amorphous In-Ga-O with In:Ga = 2:1, O atom (bonded to 3 Ga at 1.83 to 1.93 Å), defect-free, quenched sample 3 by r2SCAN (remark: such values missed their lab check; a learned potential made the glass) → quadrupole coupling C_Q of ¹⁷O 6.92 MHz, field-gradient asymmetry η 0.35